## CsLiTlBi (space group R3m, no. 160), (11-20)-oriented surface, t_film = 7.3 Å
optB88-vdW results
remark: doubtful: it includes the strain energy of another functional's geometry
surface energy: 0.37 J/m²

## Mg3Sc4Cu (space group P4/mmm, no. 123), (110)-oriented surface, t_film = 6.9 Å
DFT-PBEsol results
density of states within about 0.2 eV of the Fermi level: 1.406 states/eV per atom

## Co3Ni8 (space group C2/m, no. 12), (100)-oriented surface, t_film = 7.5 Å
PBEsol+DMFT results
largest lasting moment of a d shell in the paramagnet: 1.472 μB
largest instantaneous moment of a d shell: 1.824 μB
mass enhancement of the quasiparticles: 3.135

## GaTaO4 (gallium orthotantalate) (space group Pna2_1, no. 33), (010)-oriented surface, t_film = 9.3 Å
DFT-HSE06 results
theoretical smallest direct gap: 4.930 eV